DFT results

Cu₅Pt₅Y₂ (Pmmm) | r²SCAN | theoretical band gap 0.00 eV
SrAuSn (C2/m) | r²SCAN | mean atoms-in-molecules (AIM) basin volume for Sr 19.6 Å^3 | mean atoms-in-molecules (AIM) basin volume for Au 30.6 Å^3 | mean atoms-in-molecules (AIM) basin volume for Sn 29.6 Å^3